- β-Mo$_2$N, clean (001) surface, ordered monolayer of the amine C8H19N (R-NH2 → RNH2*, R = octyl), coverage 3.69 molecules nm⁻², 2 per surface cell: r2SCAN+rVV10 on rev-vdW-DF2 geometries (remark: not checked against measurements; r2SCAN+rVV10's magnetism here may be an artefact; the uncoated surface has a lower, rebuilt form) average reaction energy per adsorbate (uncoated surface and gas as reference, negative = favourable) -1.85 eV
- wurtzite BeO, point defect La$_\text{Be}$, q = +1, without phonon-carrier scattering, orientational average: r2SCAN + T-matrix and Boltzmann transport (remark: this method missed its lab check on dopants that give free carriers; the defect's scattering is probably a little low) critical defect concentration for a 10% drop in κ$_L$ at 300 K 2.8e+18 per cm³, critical defect concentration for a 50% drop in κ$_L$ at 300 K 4e+19 per cm³
- the aqueous equilibrium [Cr(C5H7O2)(H2O)4]²⁺ ⇌ [Cr(C5H7O2)(OH)(H2O)3]⁺ + H⁺, ligand, in any protonation state: acetylacetonate: ωB97M-V/SMD//B3LYP-D4 with no outer waters and a literature proton hydration energy (remark: this method missed its lab check; the method's mean absolute error on like measurements is 4.1 log units) ionisation constant pKa at 25 °C -0.7, Δ$_r$G° at 25 °C -4.2 kJ mol⁻¹
- OH-terminated amorphous SiO$_2$ (4.1 OH/nm²), reaction O-H* + O-VOCl2* → (O)2VOCl* + HCl (later ligand exchange; following O-H* + VOCl3 → O-VOCl2* + HCl; the grafted V is bonded to one O of the surface), 1.45 nm² slab cell: r2SCAN+rVV10 (remark: one patch of a glass that a learned potential made) ZPE correction to E$_a$ (initial state of the path as reference) -0.12 eV, ΔE$_{ZPE}$ of the reaction, with the products at infinite separation -0.13 eV
- hydroxylated α-Al$_2$O$_3$ substrate, (0001) face, bridging OH site density 15.3 nm⁻², reaction O-SiMe3* + WF6 → O-WF5* + SiMe3F (inhibitor's displacement; following O-H* + SiMe3(NMe2) → O-SiMe3* + HNMe2; the grafted Si is bonded to one O of the surface), 1.37 nm² slab cell: rev-vdW-DF2//r2SCAN+rVV10 (remark: not checked against measurements; other bonds change too) reaction energy after desorption of the gaseous product, relative to the separated reactants -1.01 eV
- bixbyite Y$_2$O$_3$, Si$_\text{Y}$–F$_\text{O}$ pair, charge 0, on the Y site with 6 O at 2.25 to 2.33 Å, atom: O with 1 Si at 1.71 Å and 3 Y at 2.42 to 2.52 Å, 1.7 Å from the defect: r²SCAN ground-state partial charge on oxygen from Bader analysis -1.59 e, defect-induced change in the Bader charge on oxygen -0.12 e
- Pt in Fm$\bar{3}$m, substitutional Co on the Pt site at the 1/2⟨110⟩ 60° dislocation, 1/2⟨110⟩(111) slip system, dislocation line along ⟨110⟩, one defect every 8.3 Å along the dislocation: RPBE on PBEsol geometries (remark: the same calculation in r2SCAN missed its lab check in other metals) dislocation binding energy E$_b$ (E$_b$ > 0 means attraction) 0.03 eV
- monoclinic HfO$_2$, Li$_\text{i}$–Sr$_\text{Hf}$ pair, charge state -1: r²SCAN Bader charge of one O atom 4.3 Å from the defect center -1.28 e, Bader charge of one Hf atom 4.6 Å from the defect center 2.61 e, Bader charge of one O atom 6.5 Å from the defect center -1.35 e